First-principles data

According to DD-RSH-CAM, a Ga atom occupying a Ca lattice site (Ga_Ca) in cubic calcium difluoride (remark: this charge state isn't settled) has a nearest-neighbour distance dNN of Ga (neighbour: F), charge -5 of 2.52 Å and a displacement of Ga from the lattice site in charge state -5 of 0.89 Å.